Computed values

hexagonal tantalum diboride (TaB2) (#191), vacancy-mediated migration of Cd, on Ta's site, paired with a vacancy of Ta by DFT (r2SCAN) (remark: this method missed its lab check; the ideal crystal is unstable in this method; a structure wasn't relaxed in its final electronic state) => activation energy of diffusion at a fixed vacancy concentration 5.97 eV
WSi2 (I4/mmm), Ir migration by the vacancy mechanism, on W's site, paired with a vacancy of W by DFT (r2SCAN) (remark: this method missed its lab check; may not be converged with the cell's size; an upper bound) => activation energy of diffusion at a fixed vacancy concentration 6.49 eV
cubic TiRu (#221), vacancy-mediated migration of Cd, on Ti's site, paired with a vacancy of Ti by PBEsol on r2SCAN geometries (remark: the same calculation in r2SCAN missed its lab check; may not be converged with the cell's size; an upper bound) => activation energy of diffusion at a fixed vacancy concentration 2.93 eV
cubic ruthenium monoaluminide (RuAl) (#221), vacancy-mediated migration of Zr, starting from Zr on Ru's site and a vacancy of Ru, whose lowest pair has Zr moved to Al's site by optB86b-vdW on r2SCAN geometries (remark: the same calculation in r2SCAN missed its lab check; an upper bound) => activation energy of diffusion at a fixed vacancy concentration 2.09 eV